DFT results

vdW-DF-C09 run on La4AsTe3 in Cmmm finished: electronic density of states near the Fermi level (within about 0.2 eV) = 0.486 states/eV per atom
HISS run on Au3BiTe4 in No. 12, same cell size and shape as Ag3BiTe4 finished: electronic density of states near the Fermi level (within about 0.2 eV) = 0.193 states/eV per atom
optB88-vdW run on scandium dioxide (ScO2) in No. 2, +3% [001] uniaxial strain finished: electronic density of states near the Fermi level (within about 0.2 eV) = 0.319 states/eV per atom
rVV10 run on LaMo2Si2C in No. 123 finished: electronic density of states near the Fermi level (within about 0.2 eV) = 0.523 states/eV per atom
BEEF-vdW run on Mg2Pd in No. 139, same cell size and shape as Ti2Pd finished: electronic density of states near the Fermi level (within about 0.2 eV) = 0.340 states/eV per atom, average band velocity magnitude at E_F = 8.395 10⁵ m/s
PBEsol run on MgAu2Sn in No. 6 finished: electronic density of states near the Fermi level (within about 0.2 eV) = 0.334 states/eV per atom, average band velocity magnitude at E_F = 8.508 10⁵ m/s, modulus of rigidity (Hill average) = 22.78 GPa, polycrystalline Young's modulus (Hill) = 62.84 GPa, orientationally averaged unscreened plasma frequency = 6.757 eV, mean ρ_0 × λ over crystal directions = 11.44 10⁻¹⁶ Ω m²
r²SCAN run on Mn2CoZn in P4mm, +1.5% biaxial strain in the (100) plane finished: electronic density of states near the Fermi level (within about 0.2 eV) = 0.717 states/eV per atom, average band velocity magnitude at E_F = 2.757 10⁵ m/s, spin polarisation of the electronic states near the Fermi level = -48.35 %, max. atomic spin moment m_s = 4.005 μ_B, strain energy E_s = 2.451 meV per atom, mean in-plane normal stress in the tension-positive convention = 1.868 GPa
v2-sregTM run on TaV2SiC4 in P3m1, at 4.5 GPa finished: electronic density of states near the Fermi level (within about 0.2 eV) = 0.422 states/eV per atom